Simulation summary

(Mg, Zr) co-doped layered hexagonal GaN with 8.33% Mg and 8.33% Zr on the cation sites, layers held flat, pinned to the wurtzite polymorph's (0001) surface mesh, biaxial in-plane strain of +2%, cation disorder from a single Ga₄₀Mg₄Zr₄N₄₈ SQS | DFT-LDA (remark: not checked against measurements) | energy relative to the wurtzite film 334.0 meV per formula unit
(Mg, Zr) co-doped layered hexagonal AlN with 16.7% Mg and 16.7% Zr on the cation sites, layers held flat, pinned to the wurtzite polymorph's (0001) surface mesh, biaxial in-plane strain of +1%, cation disorder from a single Al₃₂Mg₈Zr₈N₄₈ SQS | r²SCAN (remark: not checked against measurements) | energy relative to the wurtzite film 202.5 meV per formula unit
(Ca, Ti) co-doped layered hexagonal AlN with 8.33% Ca and 8.33% Ti on the cation sites, layers held flat, pinned to the wurtzite polymorph's (0001) surface mesh, biaxial in-plane strain of +2%, cation disorder from a single Al₄₀Ca₄Ti₄N₄₈ SQS | r²SCAN (remark: not checked against measurements) | energy relative to the wurtzite film 241.2 meV per formula unit
(Ca, Hf) co-doped layered hexagonal AlN with 8.33% Ca and 8.33% Hf on the cation sites, layers held flat, pinned to the wurtzite polymorph's (0001) surface mesh, biaxial in-plane strain of -1%, cation disorder from a single Al₄₀Ca₄Hf₄N₄₈ SQS | GGA-PBEsol (remark: not checked against measurements) | energy relative to the wurtzite film 393.2 meV per formula unit
(Ca, Hf) co-doped layered hexagonal GaN with 16.7% Ca and 16.7% Hf on the cation sites, layers held flat, pinned to the wurtzite polymorph's (0001) surface mesh, biaxial in-plane strain of +2%, cation disorder from a single Ga₃₂Ca₈Hf₈N₄₈ SQS | HSE06 on r2SCAN+rVV10 geometries (remark: not checked against measurements) | energy relative to the wurtzite film 265.3 meV per formula unit
(Zn, Zr) co-doped layered hexagonal AlN with 8.33% Zn and 8.33% Zr on the cation sites, layers held flat, pinned to the wurtzite polymorph's (0001) surface mesh, biaxial in-plane strain of -2%, cation disorder from a single Al₄₀Zn₄Zr₄N₄₈ SQS | r²SCAN (remark: not checked against measurements) | energy relative to the wurtzite film 503.9 meV per formula unit
layered hexagonal (held flat) GaN with Lu on 33.3% of the cation sites, clamped to the wurtzite phase's (0001) plane at +3% biaxial strain, one quasi-random Ga32Lu16N48 cell | r²SCAN (remark: not checked against measurements) | energy relative to the wurtzite film 218.5 meV per formula unit
(Mg, Ti) co-doped layered hexagonal AlN with 16.7% Mg and 16.7% Ti on the cation sites, layers held flat, pinned to the wurtzite polymorph's (0001) surface mesh, biaxial in-plane strain of +2%, cation disorder from a single Al₃₂Mg₈Ti₈N₄₈ SQS | r2SCAN+rVV10 (remark: not checked against measurements) | energy relative to the wurtzite film 123.5 meV per formula unit
planar-constrained hexagonal h-ZnO with 8.33% of the cations replaced by Cd, pinned to the wurtzite polymorph's (0001) surface mesh, biaxial in-plane strain of -1%, cation disorder from a single Zn₄₄Cd₄O₄₈ SQS | DFT-LDA (remark: not checked against measurements) | energy relative to the wurtzite film 313.1 meV per formula unit
(Mg, Hf) co-doped layered hexagonal AlN with 8.33% Mg and 8.33% Hf on the cation sites, layers held flat, pinned to the wurtzite polymorph's (0001) surface mesh, biaxial in-plane strain of -3%, cation disorder from a single Al₄₀Mg₄Hf₄N₄₈ SQS | r2SCAN+rVV10 (remark: not checked against measurements) | energy relative to the wurtzite film 562.2 meV per formula unit
planar-constrained hexagonal h-ZnO with 8.33% of the cations replaced by Ca, pinned to the wurtzite polymorph's (0001) surface mesh, biaxial in-plane strain of 0%, cation disorder from a single Zn₄₄Ca₄O₄₈ SQS | r²SCAN (remark: not checked against measurements) | energy relative to the wurtzite film 217.6 meV per formula unit
layered hexagonal (held flat) AlN with Zr on 6.25% of the cation sites and compensating vacancies on 2.08% of the cation sites, clamped to the wurtzite phase's (0001) plane at -3% biaxial strain, one quasi-random Al44Zr3N48 cell | r²SCAN (remark: not checked against measurements) | energy relative to the wurtzite film 551.4 meV per formula unit
(Ca, Zr) co-doped layered hexagonal AlN with 8.33% Ca and 8.33% Zr on the cation sites, layers held flat, pinned to the wurtzite polymorph's (0001) surface mesh, biaxial in-plane strain of -2%, cation disorder from a single Al₄₀Ca₄Zr₄N₄₈ SQS | GGA-PBEsol (remark: not checked against measurements) | energy relative to the wurtzite film 465.0 meV per formula unit